Calculated properties

AgAl [P21/m], neutral Al-on-Ag antisite (AlAg) (site 1 of 2), Ag-rich limit, 32-atom supercell; MACE-MPA-0 (machine-learned potential); formation energy 0.42 eV
PdAu2 [R-3m], (11-20) slab, film 7.1 angstroms in thickness; LDA (remark: doubtful); density of states within about 0.2 eV of the Fermi level 0.568 states/eV per atom
AuZn [P213], (001) slab, film 7.5 angstroms in thickness; r2SCAN; mean distance to the nearest neighbour 2.565 Å; distance between the film's outermost nuclei 5.684 Å; shortest distance between two atoms 2.539 Å
YCuOSe [P4/nmm]; r2SCAN+D3(BJ)-ATM; hole mass (harmonic mean over directions) 0.658 m_e
hcp Co [P63/mmc], Sc substituting for Co, 1 in 36; PBEsol; density of states within about 0.4 eV of the Fermi level 1.002 states/eV per atom; spin polarisation near the Fermi level -47.09 %; net spin moment of the cell 53.92 μB; largest spin moment on one atom 1.673 μB
ordered YAgZr0.5Ti0.5S4 [C2/m]; PET-OMat-S (machine-learned potential); shear modulus (Hill average) 22.17 GPa; Young's modulus (Hill average) 59.42 GPa; highest zone-centre vibration of the computed cell 330.6 cm⁻¹; energy of mixing from YAgZrS4 and YAgTiS4 in the Imma structure 3.296 meV/atom; Poisson's ratio (Hill average) 0.340; longitudinal speed of sound in a polycrystal 4.750 km/s
Pb3SnS2Se2 [Cmmm], neutral Pb monovacancy (VPb) (next to 2 S and 4 Se), 32-site supercell, all Δμ = 0 relative to the elemental phases; AM05; formation energy 1.44 eV
MgNbPd6 [P4/mmm], neutral Mg monovacancy (VMg), simulation box of 32 atoms; BEEF-vdW; density of states within about 0.4 eV of the Fermi level 0.660 states/eV per atom
Ba2Mg4Sn3Sb [P-4m2], Ge atom occupying a Sb lattice site (GeSb), sublattice concentration 1/4; r2SCAN; substitution energy 0.65 eV
TaZn8 [I4/mmm]; PET-OMat-S (machine-learned potential); formation energy 0.03 eV/atom
Ta2RuCo5 [Cmmm], Nb atom occupying a Ta lattice site (NbTa), sublattice concentration 1/8; HISS; density of states within about 0.4 eV of the Fermi level 0.242 states/eV per atom
ordered In0.25Ga0.5Al0.25As [C2/m], neutral In monovacancy (VIn), simulation box of 32 atoms; v2-sregTM; density of states within about 0.4 eV of the Fermi level 0.408 states/eV per atom
Sr2Zn2As3 [C2/m], Ag substituting for Zn (site 1 of 2), 1 in 12; r2SCAN+D3(BJ); substitution energy 0.81 eV
thortveitite (Sc2Si2O7) [C2/m], H atom occupying an O lattice site (HO) (site 3 of 3), sublattice concentration 1/21; PBEsol (remark: doubtful: the moment doesn't fit the electron count, so bands are partly filled on this k-mesh); calculated widest gap near the Fermi level 4.512 eV; calculated gap between filled and empty levels 0.000 eV
ZrCd3 [Pm-3m], neutral Cd-on-Zr antisite, 32-atom cell, Cd-rich; PET-OMat-S (machine-learned potential); formation energy 0.39 eV
Ga5AlN6 [Pmm2], neutral F interstitial, 48-atom cell, from the pure elements; r2SCAN; formation energy 1.01 eV
WCr3Al2C2 [P3m1]; PBEsol+DMFT; calculated band gap 0.00 eV
spinel Lu2FeS4; PBEsol; lattice constant a 10.63 Å [measured: a = 10.81 Å (spinel)]
ZrPt4Au4 [I4/mmm]; MACE-MPA-0 (machine-learned potential); formation energy -0.32 eV/atom
CuPtSb [F-43m], (110) slab, film 12.9 angstroms in thickness; r2SCAN; density of states within about 0.2 eV of the Fermi level 0.451 states/eV per atom
Cs2HgF6 [Fm-3m], (110) slab, film 9.6 angstroms in thickness; HSE06 (remark: doubtful: the cells may be in different spin or electronic states, so their differences needn't come from the stated change); density of states within about 0.2 eV of the Fermi level 0.895 states/eV per atom
FeCu2Al4 [I4/mmm], (101) slab, film 3.8 angstroms in thickness; r2SCAN+rVV10; work function 4.55 eV
Mg2ScSbO6 [R3], neutral Sc monovacancy (VSc), simulation box of 40 atoms; r2SCAN; calculated widest gap near the Fermi level 3.238 eV; calculated gap between filled and empty levels 0.620 eV
MoRuGe, (11-20)-oriented slab, thickness ≈ 8 Å, indices referred to the ordered cell, W substituted for the outermost Ru; r2SCAN; density of states within about 0.2 eV of the Fermi level 0.587 states/eV per atom